Calculated properties

## CsIBr2 [R-3m]
HSE results
calculated direct band gap: 3.321 eV
harmonic average of the effective mass of holes over crystal directions: 1.601 m_e

## Sb$_{4}$Te$_{3}$ [C2/m, monoclinic], point defect P$_\text{Te}$ (site 2 of 3), 1 out of 18
r²SCAN+D3(BJ) results
lattice parameter a: 7.387 Å
unit-cell edge length b: 4.256 Å
cell parameter along the c axis: 28.26 Å
average of the 3 shortest interatomic distances from the doping site: 2.631 Å
atomic volume change ΔΩ/Ω$_{0}$: -1.433 %

## barium lanthanum selenide (BaLa$_{2}$Se$_{3}$) [P$\bar{3}$m1, trigonal], (10$\bar{1}$0) slab, 3.8 Å thick layer
r²SCAN+rVV10 results
D(E) averaged from about 0.2 eV below to about 0.2 eV above E$_{F}$: 0.903 states/eV per atom

## WPt2Cu [P4/mmm], neutral O interstitial, 32-atom cell, from the pure elements
GGA-PBEsol results
E$_{form}$: 1.6 eV